Calculated properties

Compound	System	Functional	Remark	Energy of substitutional Cl relative to the lowest-energy Cl configuration there [eV]	Relative energy of the substitutional Cl–vacancy pair on Ir sites, referenced to the most stable Cl state there [eV]	Relative energy of the Cl interstitial or interstitialcy, referenced to the most stable Cl state there [eV]
intergranular diffusion of Cl along the Σ5 (001) twist grain boundary of fcc Ir	-	PBEsol	the same calculation in r2SCAN missed its lab check	0.03	0.00	1.74
Cl diffusion along the coincidence interface of Ir(111) with Ti-terminated TiN(111)	matched at 16:13 surface cells, rotated by 13.9°, TiN strained by 0.8% and 0.8%	RPBE	the same calculation in r2SCAN missed its lab check; an idealized interface	0.67	0.00	2.31